{"formula": "O at an interstitial site in amorphous Ga-Zn oxide (Ga:Zn = 1:2 at. ratio)", "case": "at a site where it rests at charge 0 as a peroxide ion, with O bonded to Zn at 1.97 Å, Ga at 2.21 Å, Zn at 2.24 Å, and O bonded to Zn at 1.93 Å, Zn at 2.00 Å", "xc": "HSE06 (relaxed in HSE06)", "remark": "a learned potential made the glass; not checked against measurements, and a related check on crystals missed; one site in one model; includes a lasting rearrangement of the glass", "E(0/2-) - E_VBM [eV]": 1.25}
{"formula": "3R-MoS2", "sg": "R3m, rhombohedral", "case": "lead dopant on a molybdenum site (Pb_Mo)", "xc": "r2SCAN+rVV10 with HSE06 band edges", "remark": "spin-orbit coupling matters here, and is left out", "E(0/-) - E_VBM [eV]": 0.41, "E_CBM - E(0/-) [eV]": 1.02, "E(-/2-) - E_VBM [eV]": 0.89, "E_CBM - E(-/2-) [eV]": 0.53}